{"formula": "otherwise Cl-terminated Si(001)-(2×1)", "case": "reaction H2S(g) → SH* + H* (dissociative adsorption) at the two atoms of one dimer (bare Si and bare Si), 2.36 nm² cell", "xc": "HSE06-D3(BJ)//r2SCAN+rVV10 with a CCSD(T) cluster correction", "remark": "not checked against measurements", "E_ads before reaction (negative = bound) [eV]": -1.13, "E(product) − E(separated reactants) [eV]": -2.77}
{"formula": "amorphous SiO2 slab carrying 4.1 F atoms per nm² of surface", "case": "etch step (*O)SiF3 + CH3F(g) → *OCH3 + SiF4(g) (CH3F breaking the last Si-O back bond; once the site has reacted with 1 HF), at the Si that starts bonded to F at 1.56, F at 1.57, F at 1.57 and O at 1.61 Å, whose 1.61 Å bond breaks, 1.45 nm² cell", "xc": "rev-vdW-DF2//r2SCAN+rVV10", "remark": "not checked against measurements; one patch of a glass that a learned potential made; one site of one small amorphous model; the surface is metastable, as it has a lower form", "adsorption energy E_ads before reaction (negative = exothermic) [eV]": -0.13, "E_rxn (non-interacting products minus non-interacting reactants) [eV]": -0.09, "ΔE_rxn (separated reactants → separated products, best site found) [eV]": -0.33, "ΔE (separated reactants → adsorbed products) [eV]": -0.41}